crystal; symmetry; method; remark; result
BaAuNiF₆; C2, No. 5; DFT-PBEsol; doubtful: the cells may be in different spin or electronic states, so their differences needn't come from the stated change; calculated bandgap 0.26 eV
Al3P2As; P3m1; PET-MAD-S 1.6 (machine-learned potential); -; "C44 39.78 GPa; VRH Poisson's ratio 0.251; Vickers hardness predicted by an empirical model 6.768 GPa; speed of sound (longitudinal, polycrystalline) 6.906 km/s; transverse acoustic velocity v_T in polycrystalline form 3.980 km/s; elastic-constant Debye temperature T_D 474.6 K"